Simulation summary

## Rb4K3LiBr8 (R-3m, rhombohedral)
r2SCAN+rVV10 results
formation energy per atom: -1.9 eV/atom

## CrCoZn2 (P4mm, tetragonal)
DFT (r2SCAN) results
formation energy per atom: 0.1 eV/atom

## C16H14Cl2N2O2 (P-1, triclinic)
r2SCAN+rVV10 results
formation energy per atom: -0.1 eV/atom

## TiPt2Zn2 (C2/m, monoclinic)
DFT (r2SCAN) results
formation energy per atom: -0.7 eV/atom

## YNi4Zn2 (I4/mmm)
DFT (r2SCAN) results
formation energy per atom: -0.3 eV/atom

## Ni4AgAl5 (P4/mmm, tetragonal)
DFT (r2SCAN) results
formation energy per atom: -0.5 eV/atom

## SrAgAlGe2 (I-4m2, tetragonal)
DFT (r2SCAN) results
formation energy per atom: -0.4 eV/atom

## Sr2InTcO6 (P21/c)
DFT (r2SCAN) results
formation energy per atom: -2.4 eV/atom

## Ba6Y2Co4O15 (P2/c)
r2SCAN+U results
formation energy per atom: -2.6 eV/atom

## W8Mo (I4/mmm, tetragonal)
DFT (r2SCAN) results
formation energy per atom: 0.0 eV/atom

## CoPt9Cu2 (P4/mmm)
DFT (r2SCAN) results
formation energy per atom: -0.1 eV/atom

## Hf2O (Pnnm, orthorhombic)
DFT (r2SCAN) results
formation energy per atom: -1.9 eV/atom

## AgIrI4 (C2/m)
r2SCAN+rVV10 results
formation energy per atom: -0.2 eV/atom

## Cs2ZrTe3 (Cmcm, orthorhombic)
r2SCAN+rVV10 results
formation energy per atom: -1.3 eV/atom

## InSI (Pmmn, orthorhombic)
r2SCAN+rVV10 results
formation energy per atom: -0.7 eV/atom

## NbIBr3Cl (P-1)
r2SCAN+rVV10 results
formation energy per atom: -1.0 eV/atom